Computed values

hexagonal InN [P6₃mc, No. 186], intrinsic I2 fault on the (0001) plane, with 10×10²⁰ free holes per cm³ by PBEsol on r2SCAN geometries (remark: not checked against measurements) => fault energy per unit area 66.8 mJ/m²
cubic ZnSe [F4̄3m, No. 216], antiphase boundary with (110) as its boundary plane, after sliding sideways from the ideal structure, with 10×10²⁰ free holes per cm³ by PBEsol on r2SCAN geometries (remark: not checked against measurements) => fault energy per unit area 1495 mJ/m²
cubic Au [Fm3̄m, No. 225], twin lamella with a thickness of 3d (d = interplanar spacing) on (111), both faces together by r2SCAN meta-GGA (remark: not checked against measurements) => fault energy per unit area 30.9 mJ/m², unrelaxed fault energy 34.5 mJ/m²
the intrinsic stacking fault on (111) in a random zinc-blende CdTe0.833Se0.167 alloy, without segregation by HSE06 on r2SCAN geometries (remark: the same calculation in r2SCAN missed its lab check) => stacking fault energy (SFE) 7.5 mJ/m²